Computed values

monoclinic HfO2 (space group P21/c), Sn on Hf's site next to Sr on Hf's site, charge -1, spin 1/2, about C1 symmetry, nucleus: Hf with 7 O at 1.98 to 2.33 Å, 2.19 Å from the atom with the most spin
functional: HSE06
remark: this charge is never the stable one; the isotropic part lacks core polarization
isotropic hyperfine coupling constant of ¹⁷⁷Hf: -23.3 MHz
dipolar ¹⁷⁷Hf hyperfine coupling constant T (A∥ = a_iso + 2T): -0.82 MHz

layered hexagonal (held flat) AlN with Ga on 12.5% of the cation sites and La on 12.5% of the cation sites, stress-free, one quasi-random Al36Ga6La6N48 cell
functional: HSE06 on r2SCAN+rVV10 geometries
remark: not checked against measurements
ΔE relative to wurtzite: 304.0 meV per formula unit

AlN, vacant N site paired with a Ca-for-Al substitution (VN–CaAl), charge +1, spin 1/2, about Cs symmetry, nucleus: N with 4 Al at 1.85 to 1.93 Å, 1.85 Å from the atom with the most spin, mean of 2 alike
functional: HSE06
smallest-magnitude principal value of the ¹⁴N hyperfine tensor: 3.88 MHz
principal component of A(¹⁴N) with the second-largest magnitude: 3.91 MHz
largest-magnitude principal value of the ¹⁴N hyperfine tensor: 7.03 MHz
core-polarization contribution to the ¹⁴N isotropic hyperfine coupling constant: -0.87 MHz

(101) face of alpha-cristobalite SiO2 carrying 4.9 hydroxyls per square nanometre as single silanols, C atom (in C7H9O3Ru; bonded to H, O and 2 C; one of 2 alike) of the adsorbed product of the step O-Ru(EtCp)* + O3 → O-Ru(EtCpO3)* (earlier: Ru(EtCp)(dmpd) binds at O-H and loses dmpd as Hdmpd; dmpd = 2,4-dimethylpentadienyl), at a coverage of 0.61/nm²
functional: PBEsol ΔSCF on r2SCAN+rVV10 geometries
remark: not checked against measurements; the product may have lower forms
core-level C 1s binding-energy shift (relative to C bonded to H, 2 C and Ru in gaseous Ru(EtCp)(dmpd), C-C 1.43 Å, C-Ru 2.22 Å): 1.95 eV